Computed values

methylated amorphous SiO2 (a model of SiOCH), with 2.8 Si-CH3 and 1.4 OH per nm², reaction [C4H12NSi]* + Ru(PhEt)(Et-chd) → [C4H12NSi]Ru(PhEt)* + Et-chd (Ru(PhEt)(Et-chd) = (1-ethyl-1,4-cyclohexadiene)(ethylbenzene)ruthenium) at a full inhibitor layer of bis(dimethylamino)dimethylsilane (bound by SiMe2(NMe2)2 + H* → SiC4H12N* + C2H7N; 0.7 per nm²), 1.45 nm² cell, gas at 10 Pa / transition-state theory on ωB97M-V//r2SCAN+rVV10 (remark: not checked against measurements; from a constrained structure, not a true saddle; one patch of a glass that a learned potential made; the slab may have a lower form; with estimated vibrations) / log10 of the surface reaction rate constant relative to the adsorbed state, k in s⁻¹, T = 250 °C -13.9